formula; space group; case; functional; electron affinity [eV]
Al2InN3; No. 156; (11-20) surface, t_film = 9.8 Å; PBEsol+D3(BJ); 4.17